First-principles data

Q: What does DFT-r2SCAN give for the (001) surface of TlAt in Fm-3m (7.0 Å film) (remark: doubtful: the k-points may have missed a band edge, or a crossing of bands)?
A: The electron affinity is 2.63 eV.

Q: What does SevenNet-0 (machine-learned potential) give for Ca₂MgPd₂ in Immm, orthorhombic?
A: The energy of formation is -0.68 eV/atom.

Task: estimate the r2SCAN50 result for Cu₂InAlSe₄ in I4̄2m, tetragonal.
Answer: theoretical widest gap near the Fermi level 3.763 eV and theoretical gap between filled and empty levels 3.763 eV

Task: estimate the DFT (LDA) result for Y₈FeSb₃Te₄ in R3̄m, rhombohedral.
Answer: density of states within about 0.4 eV of the Fermi level 0.573 states/eV per atom